rock-salt europium monosulfide was studied in optB88-vdW, where its longitudinal sound speed cl equals 4.25 km/s, its shear wave velocity equals 2.58 km/s and its Debye characteristic temperature equals 285 K. As measured, it has a Debye temperature of 262 K (cubic). Within rev-vdW-DF2, hexagonal close-packed zinc is found to have a longitudinal sound speed cl of 3.99 km/s, a shear wave velocity of 2.29 km/s and a Debye characteristic temperature of 287 K. Experimentally, Zn (P63/mmc) has a longitudinal speed of sound of 4210 m/s (rolled), a transverse speed of sound of 2.41 km/s (293 K, isotropic solid) and a Debye temperature of 305 K (hcp).